First-principles data

KNa2Au3Te3 (R-3c) by r2SCAN+rVV10 → calculated density 7.12 g/cc, energy above the lowest-energy combination of other phases 25 meV atom⁻¹, cohesive energy per atom 3.07 eV/atom, DOS at E_F 0.02 per eV per atom
CaI2 (P-3m1, trigonal) by r2SCAN+rVV10 → calculated density 4.05 g/cc, energy above the lowest-energy combination of other phases -704 meV atom⁻¹, cohesive energy per atom 3.56 eV/atom; vs experiment: density 3.96 g/cm³ (288 to 298 K), cohesive energy 221.3 kcal/mol, or 3.199 eV per atom
Be2Mg3Te5 (P21, monoclinic) by r2SCAN+rVV10 → calculated density 4.23 g/cc, energy above the lowest-energy combination of other phases 37 meV atom⁻¹, cohesive energy per atom 3.34 eV/atom
Pb2IF3 (C2) by r2SCAN meta-GGA → calculated density 7.32 g/cc, cohesive energy per atom 3.68 eV/atom
PrBaLiTe3 (Cmcm, orthorhombic) by DFT (PBE) → calculated density 5.35 g/cc, energy above the lowest-energy combination of other phases -13 meV atom⁻¹
Ag2CO3 (P1, triclinic) by PBE+D3 → calculated density 5.86 g/cc; vs experiment: Ag2CO3 (monoclinic, P21/m): density 6.077 g/cm³ (293 K)
Al3Rh2 (P-3m1, trigonal) by r2SCAN meta-GGA → calculated density 6.24 g/cc, cohesive energy per atom 5.22 eV/atom, DOS at E_F 0.602 per eV per atom
MgAg2Sn (I4/mmm) by DFT (PBE) → calculated density 7.39 g/cc, cohesive energy per atom 2.54 eV/atom, DOS at E_F 0.38 per eV per atom
Li2RbSbS4 (I-42m, tetragonal) by r2SCAN meta-GGA → calculated density 2.88 g/cc, energy above the lowest-energy combination of other phases 8 meV atom⁻¹, cohesive energy per atom 3.30 eV/atom
Mg2LiKH6 (P-31m, trigonal) by r2SCAN meta-GGA → calculated density 1.19 g/cc, energy above the lowest-energy combination of other phases 22 meV atom⁻¹, cohesive energy per atom 2.32 eV/atom
Ni3W2Si Laves phase by DFT (PBE) → calculated density 12.88 g/cc, energy above the lowest-energy combination of other phases 6 meV atom⁻¹, cohesive energy per atom 6.23 eV/atom, DOS at E_F 1.08 per eV per atom
LuAsO3 (R3m, rhombohedral) by r2SCAN+rVV10 → calculated density 6.10 g/cc, energy above the lowest-energy combination of other phases 90 meV atom⁻¹, cohesive energy per atom 5.83 eV/atom
MnO (P63/mmc, hexagonal) by r2SCAN+U → calculated density 4.64 g/cc; vs experiment: MnO (Fm-3m): density 5.39 g/cm³ (single crystal, 298 K)
CsCl-type HgMn by DFT (PBE) → calculated density 11.78 g/cc, cohesive energy per atom 1.73 eV/atom, DOS at E_F 0.58 per eV per atom
FeCr2S4 (C2/m) by DFT (PBE) → calculated density 4.60 g/cc, energy above the lowest-energy combination of other phases 45 meV atom⁻¹, cohesive energy per atom 4.25 eV/atom, DOS at E_F 0.31 per eV per atom; vs experiment: density 4.09 g/cm³ (zolenskyite)
HgAgSI (Pmc21, orthorhombic) by r2SCAN meta-GGA → calculated density 6.43 g/cc, energy above the lowest-energy combination of other phases -6 meV atom⁻¹, cohesive energy per atom 2.18 eV/atom; vs experiment: HgAgSI (high-temperature orthorhombic): density 6.67 g/cm³ (directly measured density)
Na2HgF6 (P-1) by r2SCAN meta-GGA → calculated density 4.59 g/cc, energy above the lowest-energy combination of other phases 44 meV atom⁻¹, cohesive energy per atom 2.74 eV/atom, DOS at E_F 0.58 per eV per atom
UO2Br2 (Pnma, orthorhombic) by r2SCAN+rVV10 → calculated density 6.29 g/cc, energy above the lowest-energy combination of other phases -8 meV atom⁻¹, cohesive energy per atom 5.30 eV/atom
Mn2ZnSe3 (Imm2, orthorhombic) by r2SCAN meta-GGA → calculated density 4.71 g/cc, energy above the lowest-energy combination of other phases 9 meV atom⁻¹, cohesive energy per atom 3.49 eV/atom
NiSr2LiN2 (Pmmm, orthorhombic) by r2SCAN meta-GGA → calculated density 4.28 g/cc, DOS at E_F 0.22 per eV per atom
MnTa2O5F2 (C2/c) by r2SCAN+U → calculated density 7.18 g/cc, energy above the lowest-energy combination of other phases 17 meV atom⁻¹
Li3SCl (R-3m) by r2SCAN meta-GGA → calculated density 1.68 g/cc, energy above the lowest-energy combination of other phases 22 meV atom⁻¹, cohesive energy per atom 3.51 eV/atom
SnCuF6 (P-1, triclinic) by r2SCAN meta-GGA → calculated density 4.70 g/cc, energy above the lowest-energy combination of other phases -50 meV atom⁻¹, cohesive energy per atom 3.90 eV/atom
Ni9O8F2 (C2/m, monoclinic) by r2SCAN+U → calculated density 6.27 g/cc, energy above the lowest-energy combination of other phases 33 meV atom⁻¹
PbBaF6 (R-3, rhombohedral) by r2SCAN meta-GGA → calculated density 6.33 g/cc, cohesive energy per atom 4.23 eV/atom
MnNaO2 (Pnma, orthorhombic) by r2SCAN+U+rVV10 → calculated density 4.18 g/cc; vs experiment: MnNaO2 (β, Pmmn): density 4.2 g/cm³
Al2Ni3Y (P6/mmm, hexagonal) by r2SCAN meta-GGA → calculated density 5.99 g/cc, energy above the lowest-energy combination of other phases -12 meV atom⁻¹, cohesive energy per atom 4.82 eV/atom, DOS at E_F 0.49 per eV per atom
RbNaMn2P2 (P4mm) by r2SCAN+rVV10 → calculated density 3.45 g/cc, energy above the lowest-energy combination of other phases 25 meV atom⁻¹, cohesive energy per atom 3.32 eV/atom
Fe5Zr (P63mc, hexagonal) by r2SCAN meta-GGA → calculated density 7.52 g/cc, energy above the lowest-energy combination of other phases 21 meV atom⁻¹, cohesive energy per atom 4.93 eV/atom, DOS at E_F 0.27 per eV per atom
NiRuAs (P4/nmm) by DFT (PBE) → calculated density 9.70 g/cc, energy above the lowest-energy combination of other phases 116 meV atom⁻¹, cohesive energy per atom 4.93 eV/atom, DOS at E_F 1.36 per eV per atom
Li2KAs (R-3m, rhombohedral) by r2SCAN+rVV10 → calculated density 2.29 g/cc, energy above the lowest-energy combination of other phases 7 meV atom⁻¹, cohesive energy per atom 2.51 eV/atom
BiCaNa (P63/mmc, hexagonal) by DFT (PBE) → calculated density 4.94 g/cc, energy above the lowest-energy combination of other phases -27 meV atom⁻¹, cohesive energy per atom 2.52 eV/atom, DOS at E_F 0.01 per eV per atom